First-principles data

| crystal | space group | functional | bulk modulus (Reuss bound) at room temperature calculated with r²SCAN [GPa] | experiment |
|---|---|---|---|---|
| Al30CdSiSb32 | P-42m | r2SCAN+rVV10, Reuss's bound at 300 K | 54.9 | - |
| CdCaCs2F6 | Fm-3m | r2SCAN, Reuss's bound at 300 K | 55.5 | - |
| Co2ZnO4 | P2/m | r2SCAN, Reuss's bound at 300 K | 156.3 | - |
| ScPrO3 | Pnma | r2SCAN, Reuss's bound at 300 K | 164.9 | - |
| BaCaLa2O2F6 | Pmma | r2SCAN, Reuss's bound at 300 K | 84.7 | - |
| MgSiAs2 | Pna2_1 | r2SCAN, Reuss's bound at 300 K | 63.3 | - |
| TiRhSbO6 | P4_2nm | r2SCAN, Reuss's bound at 300 K | 218.8 | - |
| phenacite-type Ge3N4 | - | r2SCAN, Reuss's bound at 300 K | 194.2 | bulk modulus = 218 GPa (β) |
| LaAgO2 | R-3m | r2SCAN, Reuss's bound at 300 K | 96.6 | - |
| NiTaGe | Pnma | r2SCAN, Reuss's bound at 300 K | 207.9 | - |
| Ir6La4O19 | I23 | r2SCAN, Reuss's bound at 300 K | 130.2 | - |
| GaCo4Fe | C2/m | r2SCAN, Reuss's bound at 300 K | 172.3 | - |
| Ni2Ba | P2_1/m | r2SCAN+rVV10, Reuss's bound at 300 K | 18.7 | - |
| GeSi3S8 | P-4 | r2SCAN+rVV10, Reuss's bound at 300 K | 27.9 | - |
| ScIr(BO3)2 | R-3 | r2SCAN, Reuss's bound at 300 K | 187.6 | - |
| tetragonal WSi2 | I4/mmm | r2SCAN, Reuss's bound at 300 K | 225.9 | bulk modulus = 222 GPa |
| HgPd | P6_3/mmc | r2SCAN, Reuss's bound at 300 K | 85.2 | - |
| UCo | I213 | r2SCAN, Reuss's bound at 300 K | 204.5 | - |
| A7 P | R-3m | r2SCAN+rVV10, Reuss's bound at 300 K | 49.1 | bulk modulus = 46 GPa (rhombohedral, powder, high-pressure phase, extrapolated to zero pressure, diamond anvil XRD) |
| β-TaON | - | r2SCAN, Reuss's bound at 300 K | 281.7 | - |
| HoBO3 | R-3c | r2SCAN, Reuss's bound at 300 K | 147.5 | - |
| CuLuO2 | R-3m | r2SCAN, Reuss's bound at 300 K | 128.9 | - |
| VCsN2 | Fd-3m | r2SCAN, Reuss's bound at 300 K | 113.1 | - |
| FeAlN2 | P-4m2 | r2SCAN, Reuss's bound at 300 K | 186.8 | - |